According to HSE06, LaLi₂SbO₄ [Imma] (remark: doubtful: the cell and its end members may not have kept one structure) has a ΔE_mix vs. P4/nmm LiLaO₂ and P4/nmm LiSbO₂ of 23.16 meV/atom.
At the HSE06 level, La₃Li₄SbO₈ [I4mm] (remark: doubtful: the cell and its end members may not have kept one structure) shows a ΔE_mix vs. P4/nmm LiLaO₂ and P4/nmm LiSbO₂ of 18.38 meV/atom.